Compound; System; Method; Remark; I_IR per cell (E ⊥ surface) [km/mol]
Ru(0001) (clean); "band of the antisymmetric deformation of CH3 bonded to N (the lower in wavenumber of 2 such; 2 modes per cell) at the reacting site after the step Ti(NMe2)4 → Ti(NMe2)3* + NMe2*, cell covering 1.0 square nanometres"; r2SCAN+rVV10; "not checked against measurements; the product may have lower forms"; 0.6
a-SiO2 with 4.1 surface OH sites per nm²; "band of the bend of OH bonded to Si (the 2nd highest in wavenumber of 3 such; one mode per cell) at the reacting site before the step O-H* + SiMe3(NC4H8) → O-SiMe2(NC4H8)* + CH4, cell covering 1.5 square nanometres"; r2SCAN+rVV10; "not checked against measurements; one small patch, and a learned potential made the glass"; 13
hydroxylated monoclinic HfO2(-111) slab carrying 2.3 bridging and 2.3 terminal OH groups per square nanometer; band of the symmetric C-H stretch of CH2 bonded to two C (one mode per cell) at the reacting site after the step O-H* + Ru(EtCp)(dmpd) → O-Ru(EtCp)* + Hdmpd (dmpd = 2,4-dimethylpentadienyl), cell covering 1.3 square nanometres; r2SCAN+rVV10; "not checked against measurements; the product may have lower forms"; 18
Si(111) with each topmost Si atom capped by a single H; band of the antisymmetric C-H stretch of CH3 bonded to Si (6 modes per cell) at the reacting site after the step Si-H* + SiMe3(NMe2) → Si-SiMe3* + HNMe2, cell covering 1.2 square nanometres; rev-vdW-DF2; "not checked against measurements; the product may have lower forms"; 14
W(110) (clean); "band of the bend of CH bonded to two C and W (mixed with the C-C stretch of CH bonded to two C and W; the highest in wavenumber of 7 such; 3 modes per cell) at the reacting site after the step aniline → NHPh* + H* (aniline dissociates at a bond to H), cell covering 1.1 square nanometres"; rev-vdW-DF2; "not checked against measurements; the product may have lower forms"; 0.7
β-Si3N4(0001) with 6.0 NH2 and 6.0 NH per nm²; "band of the rock of CH3 bonded to Si (the highest in wavenumber of 3 such; 2 modes per cell) at the reacting site after the step N-H* + SiMe3Cl → N-SiMe2Cl* + CH4, 1.5 nm² cell"; HSE06-D3(BJ); "not checked against measurements; the product may have lower forms"; 1.9
bare Mo(110); band of the antisymmetric deformation of CH3 bonded to Ga (2 modes per cell) at the reacting site after the step GaMe3 → GaMe2* + Me*, 1.1 nm² cell; r2SCAN+rVV10; "not checked against measurements; the product may have lower forms"; 0.1
Al(111) (clean); "band of the rock of CH3 bonded to N (the 2nd highest in wavenumber of 3 such; one mode per cell) at the reacting site before the step SiMe3* → SiMe2* + Me* (earlier: SiMe3(NMe2) dissociates at its bond to NMe2), cell covering 1.1 square nanometres"; GGA-PBEsol; not checked against measurements; 0.1